Calculated properties

crystal & space group & case & method & result \\
\hline
orthorhombic InGa$_{2}$P$_{2}$As & Imm2 & -1.2% uniaxial deformation along [100] & PBEsol & longest center-to-vertex distance in the Ga coordination polyhedron 2.438 Å; mean strain normal to the load axis 0.291 % \\
monoclinic BaSrGa$_{4}$Te$_{8}$ & C2 & -0.75% uniaxial deformation along [001] & PBEsol & longest center-to-vertex distance in the Ga coordination polyhedron 2.650 Å; mean strain normal to the load axis 0.201 % \\
orthorhombic ordered Mg$_{7}$Al$_{0.5}$Ga$_{0.5}$ & Amm2 & - & PBEsol & longest center-to-vertex distance in the Ga coordination polyhedron 3.175 Å \\
ScGaO3 & Pnma & - & PBE & longest center-to-vertex distance in the Ga coordination polyhedron 2.068 Å \\